Q: What does a collision-limit estimate on PBE0-D3(BJ) give for the gas-phase reaction Al(CH2Ph)Cl2 → AlCl2 + CH2Ph (remark: not checked against measurements)?
A: The upper limit of log10 k∞ (k∞ in s⁻¹) at 200 °C is -11.5, the upper limit of log10 k∞ (k∞ in s⁻¹) at 300 °C is -6.1 and the upper limit of log10 k∞ (k∞ in s⁻¹) at 400 °C is -2.3.

Q: What does a collision-limit estimate on PBE0-D3(BJ) give for the gas-phase reaction B(CF3)Cl2 → BCl2 + CF3 (remark: not checked against measurements)?
A: The upper limit of log10 k∞ (k∞ in s⁻¹) at 200 °C is -25.1, the upper limit of log10 k∞ (k∞ in s⁻¹) at 300 °C is -17.5 and the upper limit of log10 k∞ (k∞ in s⁻¹) at 400 °C is -12.1.

Q: What does a collision-limit estimate on ωB97M(2)//PBE0-D3(BJ) give for the gas-phase reaction MnCp(CO)2(NH3) → MnCp(CO)(NH3) + CO (remark: not checked against measurements; far from the other functionals; a ground state's spin is unsure)?
A: The upper limit of log10 k∞ (k∞ in s⁻¹) at 200 °C is -9.4, the upper limit of log10 k∞ (k∞ in s⁻¹) at 300 °C is -4.4 and the upper limit of log10 k∞ (k∞ in s⁻¹) at 400 °C is -0.9.

Q: What does a collision-limit estimate on PBE0-D3(BJ) give for the gas-phase reaction SnMe4 → SnMe3 + Me (remark: not checked against measurements)?
A: The upper limit of log10 k∞ (k∞ in s⁻¹) at 200 °C is -12.7, the upper limit of log10 k∞ (k∞ in s⁻¹) at 300 °C is -7.2 and the upper limit of log10 k∞ (k∞ in s⁻¹) at 400 °C is -3.3.